Simulation summary

Crystal	Space group	Theory	Rate of change of the band gap with pressure [meV/GPa]	Computed volumetric deformation potential of the energy gap [eV]	Computed change in the smallest direct energy gap per unit volumetric strain [eV]	Bulk modulus under hydrostatic loading [GPa]
ZnSc2S4 thiospinel	-	r2SCAN	-24.9	2.05	2.05	82.3
LuSF	R-3m	r2SCAN	-30.9	2.78	2.30	90.1